First-principles data

| Compound | Symmetry | System | Method | Remark | Result |
|---|---|---|---|---|---|
| wurtzite zinc selenide | - | point defect Ta_{Zn}, site fraction 1/24 | r2SCAN+D3(BJ)-ATM | doubtful | substitution energy E_sub 3.59 eV |
| ordered In0.4Ga0.6P0.2As0.8 | Cm | point defect V_{Ga}^0 (next to 2 As and 2 P), pure-element reservoirs, 30-atom supercell | r2SCAN | doubtful | E_f 3.95 eV |
| TiNiLa2O6 | R-3 | (11-20) surface plane, film 11.1 angstroms in thickness | r2SCAN+rVV10 | not the ground state | electron affinity (EA) 3.45 eV |
| SnAuMg2 | P4/mmm | - | LDA | doubtful: it includes the strain energy of another functional's geometry | formation energy per atom -0.40 eV/atom |
| Au2BaSiS2Se2 | P21212 | - | PBEsol | - | absorption edge at α = 10 μm⁻¹ 2.379 eV; reflectance (589 nm) 30.84 %; refractive index at 589 nm 3.481; extinction coefficient κ (λ = 589 nm) 0.232; refractive index at 193 nm 1.939; extinction coefficient κ (λ = 193 nm) 1.909 |
| Cu4IrHf | F-43m | - | HSE06 | - | density of states N(E) averaged over approximately EF ± 0.4 eV 0.517 states/eV per atom |
| Pt3Mg5 | I4/mcm | (101) surface plane, film 9.4 angstroms in thickness | N12 | - | WF 3.40 eV |
| Hf3O | P6322 | (11-20) surface plane, film 5.5 angstroms in thickness | MACE-MPA-0 (machine-learned potential) | - | surface energy γ 2.11 J/m² |
| tetragonal silver indium sulfide | - | point defect Y_{Ag}, site fraction 1/8 | PET-OMat-S (machine-learned potential) | - | substitution energy E_sub -2.21 eV |
| GaIn5P4As2 | P3m1 | - | r2SCAN0 | - | calculated widest band gap in the vicinity of the Fermi level 1.883 eV; calculated ε(lowest unoccupied) − ε(highest occupied) 1.883 eV |
| α-iron | - | - | PBEsol+DMFT | - | long-time d-shell moment in the paramagnet (maximum over sites) 1.652 μ_B; largest equal-time local magnetic moment of any d shell 2.281 μ_B |
| Au4NiY5 | P4/mmm | (110) surface plane, film 9.9 angstroms in thickness | HISS | - | calculated band-gap energy 0.00 eV |
| Ta2In2CO7 | P1 | middle one of the dopant pairs | r2SCAN | - | lattice parameter a 7.117 Å; b 7.178 Å; cell length c 7.581 Å; shortest C···C pair distance d_min 3.118 Å |
| Mn4CaGe6 | I-42m | - | PBEsol | - | cell volume per atom 15.8 Å³ per atom |
| V5Se4 | I4/m | point defect Lu_{V} (12-fold site), site fraction 1/15 | HSE06 | doubtful: it includes the strain energy of another functional's geometry | substitution energy E_sub 1.40 eV |
| V4C3Si | P63/mmc | - | HSE06 | - | C33 433.7 GPa; C44 205.9 GPa; Poisson's ratio νH in the Hill approximation 0.254 |
| LaMg4Ca3 | P4/mmm | point defect La_{Ca}^0 (site 1 of 2), calculated in a cell of 32 atoms | mBEEF | - | density of states N(E) averaged over approximately EF ± 0.4 eV 0.868 states/eV per atom |
| ScHCl | R-3m | W substituting for Sc, 1 in 8 | r2SCAN+D3(BJ) | - | density of states N(E) averaged over approximately EF ± 0.4 eV 0.327 states/eV per atom |
| WAlN2 | P3m1 | (11-20) surface, 7.5 Å film | r2SCAN | - | density of states N(E) averaged over approximately EF ± 0.2 eV 0.171 states/eV per atom |
| Nb2TiN3 | P-6m2 | point defect P_{N} (next to 6 Nb), site fraction 1/12 | PBEsol | - | density of states N(E) averaged over approximately EF ± 0.4 eV 0.435 states/eV per atom |
| Ni3CoSi8 | Fmmm | point defect Co_{Si}^0, calculated in a cell of 24 atoms | LDA | - | density of states N(E) averaged over approximately EF ± 0.4 eV 0.342 states/eV per atom; spin polarization near EF -20.51 %; total spin moment ms of the cell 1.958 μ_B; maximum local spin moment 1.374 μ_B |
| Ga3Al2NP4 | C2 | - | r2SCAN | - | cell volume per atom 18.0 Å³ per atom |
| ZnPdZrMg | F-43m | - | OFR2 | - | density of states N(E) averaged over approximately EF ± 0.4 eV 0.499 states/eV per atom |
| MoTa3 | - | (001) slab, approximately 11 Å thick, {332} in cubic notation | HSE06 | - | WF 3.95 eV |